Calculated properties

Calculations on N on O's site next to interstitial Na in alpha-quartz SiO2 (P3221) (charge -1, spin 1/2, about C1 symmetry, nucleus: O with 2 Si at 1.59 to 1.71 Å, 1.71 Å from the atom with the most spin) with hybrid DFT (HSE06) (remark: this charge is never the stable one) yield a smallest-magnitude principal value of the ¹⁷O hyperfine tensor of -116 MHz, a ¹⁷O HFC principal value Aii (second largest in magnitude) of -118 MHz, a principal component of A(¹⁷O) with the largest absolute value of -172 MHz and a core-polarization contribution to the ¹⁷O isotropic hyperfine coupling constant of 12.7 MHz.

Calculations on Au substituting for Al (AuAl) in alpha-alumina (#167) (charge +1, spin 1/2, about C1 symmetry, nucleus: O with 3 Al at 1.90 to 2.08 Å and 1 Au at 2.01 Å, 2.01 Å from the atom with the most spin) with PBEsol on HSE06 geometries yield an isotropic ¹⁷O hyperfine constant A_iso of -13.6 MHz, an A_dip(¹⁷O) (A∥ = A_iso + 2A_dip) of -5.83 MHz, a ¹⁷O NQCC of -6.40 MHz and a local spin population from Voronoi analysis of 0.031 electrons.

Calculations on the reaction O-H* + O-Zr(OH)3* → (O)2Zr(OH)2* + H2O (condensation; following O-H* + ZrCl4 → O-ZrCl3* + HCl and then O-ZrCl3* + H2O → O-ZrCl2(OH)* + HCl and then O-ZrCl2(OH)* + H2O → O-ZrCl(OH)2* + HCl and then O-ZrCl(OH)2* + H2O → O-Zr(OH)3* + HCl; the grafted Zr is bonded to two O and one OH of the surface) on monoclinic HfO2(-111) ALD starting surface with 2.3 terminal hydroxyls and 2.3 bridging hydroxyls (OH) per nm² (1.31 nm² surface cell) with rev-vdW-DF2//r2SCAN+rVV10 (remark: not checked against measurements) yield a ΔE to the non-interacting products (reaction energy) of 1.93 eV, a reaction energy including product desorption, at the best site found of 1.65 eV, an energy change of reaction up to the adsorbed products of 0.78 eV and an energy needed to release the adsorbed product into the gas phase of 1.16 eV.

With DD-r2SCAN, we obtain for Li substituting for Al (LiAl) in aluminum nitride (AlN) (total spin moment of 2 μB in the 0 charge state and 1 μB in the -1 charge state) (remark: from an extrapolated curve; such barriers missed their lab check, and real ones can be far lower) a classical barrier for hole capture at charge state -1 (configuration-coordinate diagram) of 0.30 eV.